Calculations on AuKS (space group Cmcm, orthorhombic) with HSE06 yield a calculated least direct gap of 3.23 eV, a density of 5.11 g/cm³ and an energy above competing phases of 12 meV/atom. Calculations on RbCaF3 (space group Pm-3m) with HSE06 yield a calculated band gap of 8.68 eV. As measured, it has a band gap of 10.8 eV (perovskite, impurity luminescence excitation spectrum). With PBE0, we obtain for K3Nb3O12RbSb (space group Cm, monoclinic) a volume of 12.8 Å³/atom. Calculations on F6Pb2Ra (space group Immm, orthorhombic) with HSE06 yield a calculated band gap of 5.69 eV.